DFT results

| Crystal | Space group | Theory | Remark | mh* (harmonic average over directions) [m₀] |
|---|---|---|---|---|
| Mg2HfZrO6 | P4/mmm | DFT (r2SCAN) | doubtful | 1.624 |